Calculated properties

Within r2SCAN, K3CoAs2 (C2/m) is found to have a volume of 30.3 A^3/atom.
Ti5O8(SO4)2 (I222) was studied in HSE06, where its calculated Eg (direct) equals 5.00 eV, its ρ equals 2.34 g/cm³ and its energy relative to competing phases equals 52 meV per atom.